Task: estimate the PBEsol ΔSCF on r2SCAN+rVV10 geometries result for an N atom (in C9H23HfN3; bonded to 2 C and Hf) of the adsorbed product of the step O-Hf(NEtMe)3* + H → O-Hf(NEtMe)2(NMeCHMe)* + H2 (earlier: Hf(NEtMe)4 binds at O-H and loses NEtMe as HNEtMe) on α-cristobalite SiO2(101) with 4.9 single silanols per nm² (coverage 0.61 per nm²) (remark: not checked against measurements; the product may have lower forms).
Answer: core-level N 1s binding-energy shift (relative to N bonded to 2 C and Hf in gaseous Hf(NEtMe)4) -0.11 eV

Task: estimate the RPBE + defect scattering theory result for Ga at the Si position (Ga_Si) in TiSi2 (titanium disilicide) (Fddd, #70) (a < b < c) (remark: not checked against measurements).
Answer: residual resistivity in the dilute limit (averaged over directions) 2.47 μΩ cm per at.%

Task: estimate the r2SCAN+rVV10 result for the etch step HBr(g) → Br (on 1 Zr) + H (on 1 O) (HBr splitting its H-Br bond, starting over Zr and O) on fluorinated monoclinic ZrO2(-111), with 18.0 F per nm² (1.33 nm² cell) (remark: the surface is metastable, as it has a lower form).
Answer: zero-point correction to the activation barrier (from the adsorbed state) 0.06 eV, zero-point correction to the transition-state energy (relative to the separated reactants) 0.10 eV and zero-point correction to the adsorption energy before reaction 0.04 eV

Task: estimate the scalar-relativistic r2SCAN result for a free pair of neutral technetium and cesium atoms (μ < 0 if Cs is δ−, lowest-energy electronic solution found).
Answer: dipole moment (1.4 Å apart) 0.17 D, dipole moment (1.5 Å apart) -0.19 D, dipole moment (1.6 Å apart) 0.01 D, dipole moment (1.8 Å apart) 0.39 D, dipole moment (2 Å apart) 1.58 D and dipole moment (2.2 Å apart) 3.78 D

Q: What does RPBE//rev-vdW-DF2 give for AlF* on Al-terminated Al3Ti(110) (remark: the same calculation in rev-vdW-DF2 missed its lab check)?
A: The adsorption energy (negative if bound) is -1.65 eV and the formation energy (against Al(s), HF(g) and H2(g)) is -1.60 eV.

Q: What does r2SCAN+rVV10 give for a single Co adatom on monolayer h-BN (unreacted with the surface) (remark: this method missed its lab check)?
A: The binding energy against the free atom (positive if bound) is 0.75 eV.

Q: What does r2SCAN ΔSCF on r2SCAN+rVV10 geometries give for a surface Rh atom (bonded to H and 9 Rh; level with the adsorbate-free surface's top heavy atom; one of 2 alike) beside reacted B2H6 (split into B2H5 (on Rh) and H (on Rh)) on clean Rh(111) (surface coverage 1.01 nm⁻²) (remark: its lab check passed, but had no case like this; other products may be lower)?
A: The core-level Rh 3d5/2 binding energy (from the Fermi level, calibrated to one measured line) is 306.80 eV, the core-level Rh 3d5/2 binding-energy shift (relative to the substrate's own line) is -0.42 eV, the initial-state part of the Rh 3d5/2 shift (relative to the substrate's own line) is -0.48 eV and the final-state (screening) part of the Rh 3d5/2 shift (relative to the substrate's own line) is 0.06 eV.

Q: What does B3LYP-D4/C-PCM give for the aqueous cleavage of the Si-N bond of Si(OH)3-NHSi(CH3)3 (a cluster model of SiCN) by acid hydrolysis with H3O⁺ (3 further explicit waters, etchant at 1 mol/L, associative path) (remark: this method missed its lab check; ωB97M-V's Si-N barriers are far below those from measured etch rates)?
A: The Gibbs energy rise at 25 °C (between the two points that set ωB97M-V's barrier) is 52.4 kJ/mol.

Q: What does DD-r2SCAN give for F on O's site next to Li on Zn's site in InGaZnO4 (P2/m) (with its cations ordered, in its lowest form at each charge) (remark: the supercell may bias an open shell's anisotropy; not checked against measurements)?
A: The lowest principal value of the elastic dipole (positive if it expands the crystal) (charge +1, Fermi level at the valence band top) is 1.5 eV, the middle principal value of the elastic dipole (positive if it expands the crystal) (charge +1, Fermi level at the valence band top) is 1.8 eV and the highest principal value of the elastic dipole (positive if it expands the crystal) (charge +1, Fermi level at the valence band top) is 2.9 eV.

Q: What does PBE0-D3(BJ)//ωB97X-D3(BJ) give for the gas-phase ligand-exchange reaction TiBr4 + BCl3 → TiBr3Cl + BBrCl2 (remark: not checked against measurements)?
A: The transition-state enthalpy at 298 K (relative to the separated reactants, singlet path, step 2 of 2) is 40.7 kJ/mol.

Q: What does ωB97M-V//ωB97X-D3(BJ) give for the gas-phase formation of Rh(HCOO)(PF3)2 and HCl from RhCl(PF3)2 and HCOOH by protonolysis (remark: this method missed its lab check on transition metals' reaction enthalpies)?
A: The reaction enthalpy at 298 K is -20.9 kJ/mol, the Gibbs energy of reaction at 100 °C and 1 bar is -5.6 kJ/mol, the Gibbs energy of reaction at 200 °C and 1 bar is -1.7 kJ/mol, the Gibbs energy of reaction at 300 °C and 1 bar is 2.0 kJ/mol and the Gibbs energy of reaction at 400 °C and 1 bar is 5.6 kJ/mol.

Task: estimate the rev-vdW-DF2 result for MoH* on Si-terminated Mo3Si(110).
Answer: shortest bond from adsorbate Mo to surface Mo 2.45 Å, shortest bond from adsorbate Mo to surface Si 2.48 Å, shortest bond from adsorbate H to surface Mo 1.88 Å and Mo-H bond length within the adsorbate 1.89 Å

Q: What does r2SCAN give for O diffusing interstitially in NbAl3 (niobium trialuminide) (I4/mmm, #139) (highest saddle point for diffusion in the (001) plane, O coordinated by 3 Al)?
A: The Bader charge of O is -1.76 e and the Bader volume of O is 11.4 Å³.

Task: estimate the binary-encounter-Bethe (BEB) theory on Hartree-Fock orbitals with an ωB97M-V threshold result for gaseous LaOBr (name: bromooxolanthanum) (remark: not checked against measurements; Hartree-Fock's electronic state may differ from DFT's).
Answer: electron-impact ionization rate coefficient (Maxwellian electrons, kT = 2 eV) 5.8e-16 m³/s, electron-impact ionization rate coefficient (Maxwellian electrons, kT = 3 eV) 4.1e-15 m³/s, electron-impact ionization rate coefficient (Maxwellian electrons, kT = 5 eV) 2.2e-14 m³/s and electron-impact ionization rate coefficient (Maxwellian electrons, kT = 10 eV) 9.7e-14 m³/s

Q: What does ωB97M-V/SMD//B3LYP-D4 give for the aqueous cleavage of the Si-Ge bond of SiH3-GeH3 (a cluster model of SiGe) by HF2⁻ (3 further explicit waters, etchant at 1 mol/L, associative path) (remark: this method missed its lab check; the change with temperature is unreliable; ωB97M-V's barriers for Ge and SiGe are far above those from measured etch rates)?
A: The Gibbs energy barrier at 80 °C (largest rise from the reactants or any minimum reached first) is 86.9 kJ/mol and the log10 of the Eyring rate per bond in s⁻¹ (80 °C, 1 mol/L of etchant) is 0.0.

Task: estimate the optB88-vdW//rev-vdW-DF2 result for an adlayer of atomic O on N-terminated ε-TaN(10-11) (1.12 nm² cell) (remark: not checked against measurements; the surface itself rearranges; lies above a mixture of thinner and denser layers in rev-vdW-DF2; may be far too high, as forms that rebuild the surface were set aside).
Answer: mean formation energy per adsorbate (13.4 per nm², against O2(g)) -3.35 eV

Q: What does r2SCAN give for interstitial H in amorphous In-Zn oxide (In:Zn = 1:1) (charge -1, as a hydroxyl whose O is bonded to Zn at 1.93 Å, In at 2.14 Å, with the next O 1.65 Å from H) (remark: a learned potential made the glass; this method's wavenumbers just missed their lab check)?
A: The harmonic O-H stretch wavenumber is 2987 cm-1, the O-H bond length is 1.001 Å and the Bader charge of H is 0.63 e.

Q: What does transition-state theory on optB88-vdW//r2SCAN+rVV10 give for bis(cyclopentadienyl)ruthenium adsorbed on a full inhibitor layer of butanethiol (bound by BuSH → C4H9S* + ½ H2; 5.6 per nm²), less one molecule per cell, on clean TiN(100) (1.78 nm² surface unit cell) (remark: not checked against measurements; the reference layer relaxed to a lower form; with estimated vibrations)?
A: The Arrhenius activation energy of molecular desorption (250 °C) is 0.55 eV, the log10 of the rate constant of molecular desorption in s⁻¹ (150 °C) is 9.7, the log10 of the rate constant of molecular desorption in s⁻¹ (250 °C) is 11.0 and the log10 of the rate constant of molecular desorption in s⁻¹ (350 °C) is 11.8.

Task: estimate the r2SCAN ΔSCF on r2SCAN+rVV10 geometries result for a Cl atom (in Cl3Zr; bonded to Zr, and to Hf of the surface; Cl-Zr 2.53 Å, Cl-surface Hf 2.69 Å) of the adsorbed product of the step O-H* + ZrCl4 → O-ZrCl3* + HCl on HfO2(-111) (monoclinic, hydroxylated, 2.3 terminal OH nm⁻² + 2.3 bridging OH nm⁻²) (surface coverage 0.76 nm⁻²) (remark: its lab check passed, but had no case like this; the product may have lower forms).
Answer: core-level Cl 2p3/2 binding energy (from the vacuum level of the adsorbate-free surface, calibrated to one measured line) 203.87 eV

Task: estimate the harmonic transition-state theory on r2SCAN+rVV10//rev-vdW-DF2 result for CH3CH(CH3)NCHCH(ads) → CH3CH(CH3)N(ads) + C2H2(ads) on mixed-terminated (Ni/Si) NiSi(111) (remark: the same calculation in rev-vdW-DF2 missed its lab check on barriers; the surface itself rearranges).
Answer: log10 of the forward rate constant in s⁻¹ (200 °C) -1.6, log10 of the forward rate constant in s⁻¹ (300 °C) 0.9, log10 of the forward rate constant in s⁻¹ (400 °C) 2.6 and log10 of the backward rate constant in s⁻¹ (300 °C, per site at unit coverages) -1.7

Q: What does transition-state theory on rev-vdW-DF2//r2SCAN+rVV10 give for MoO2Cl2 adsorbed on a full inhibitor layer of butanethiol (bound by BuSH + OH* → C4H9S* + H2O; 2.7 per nm²) on amorphous TiO2 with 4.1 OH per 100 Å² of surface (1.46 nm² surface unit cell) (remark: not checked against measurements; one patch of a glass that a learned potential made; with estimated vibrations)?
A: The Arrhenius activation energy of molecular desorption (400 °C) is 1.10 eV, the log10 of the rate constant of molecular desorption in s⁻¹ (250 °C) is 7.2, the log10 of the rate constant of molecular desorption in s⁻¹ (400 °C) is 9.6 and the log10 of the rate constant of molecular desorption in s⁻¹ (550 °C) is 11.1.

Q: What does PBE0-D3(BJ) give for gaseous Pd(acnac)2 (acnac: 4-methylamino-3-penten-2-onato)?
A: The Pd-N distance (centre to ligand) is 2.032 Å, the Pd-O distance (centre to ligand) is 1.982 Å, the intrinsic atomic orbital charge on the central Pd is 0.80 e and the Bader charge on the central Pd is 0.89 e.

Task: estimate the r2SCAN result for an ordered alloy with Bi on 1 of 16 Si sites in Si (Fd-3m) (neutral Si15Bi cell of symmetry F-43m, in shear on (111) along [11-2], other stresses relaxed).
Answer: strain energy (at 21% shear strain) 86.3 meV/atom, strain energy (at 24.5% shear strain) 116.5 meV/atom, strain energy (at 28% shear strain) 149.3 meV/atom, strain energy (at 31.5% shear strain) 183.7 meV/atom, strain energy (at 35% shear strain) 219.1 meV/atom and strain energy (at 38.5% shear strain) 254.8 meV/atom

Task: estimate the PBEsol (partly with r2SCAN force constants) + T-matrix and Boltzmann transport result for a Li interstitial (Li_i) in germanium-I (charge +1, defect conc. 1E20 cm-3, w/o free-carrier scattering) (remark: the same calculation in r2SCAN missed its lab check on dopants that give free carriers; the host's gap nearly or wholly closes in this functional).
Answer: mean phonon-defect scattering rate (0.5 THz) 0.0021 ns⁻¹, mean phonon-defect scattering rate (1 THz) 0.048 ns⁻¹, mean phonon-defect scattering rate (1.5 THz) 0.59 ns⁻¹, mean phonon-defect scattering rate (2 THz) 8.0 ns⁻¹, mean phonon-defect scattering rate (3 THz) 24 ns⁻¹ and mean phonon-defect scattering rate (4 THz) 5.9 ns⁻¹